Cl8Li6Mg (Fm-3m, #225), -1.5% biaxial strain in the (110) plane / PBE+D4 / computed Eg: 6.38 eV
IK (P63/mmc, #194), at 3 GPa / DFT-PBE / computed Eg: 4.14 eV [experiment: IK (Fm-3m) at ambient pressure: band gap 6.3 eV (direct)]
BrFTl2 (Amm2, #38), at 8 GPa / AM05 / computed Eg: 1.45 eV
GeN2Zn (P21/c, #14) / HSE06@PBE / computed Eg: 3.01 eV [experiment: GeN2Zn (Pna21): band gap 3.4 eV (vapor-liquid-solid grown, photoluminescence)]
GeSc2S2Te2, sheet / DFT (LDA) / computed Eg: 0.00 eV
CaBaS2 (R-3m) / rSCAN / computed Eg: 2.41 eV
4H-Ge (P63/mmc, #194), at 3 GPa / DFT-r2SCAN / computed Eg: 0.22 eV
Fe7Pd (Cmmm) / DFT-PBEsol / computed Eg: 0.00 eV